Calculated properties

Compound, Space group, System, observed, Functional, Calculated width of the largest electronic gap close to E_F [eV], Calculated highest occupied to lowest unoccupied eigenvalue gap [eV]
Ga2AsSb, P1, "point defect Cd(Ga) (site 4 of 4), 1 in 16", "undoped GaAs0.5Sb0.5 (alloy, F-43m): band gap 0.81 eV", SOGGA, 0.214, 0.000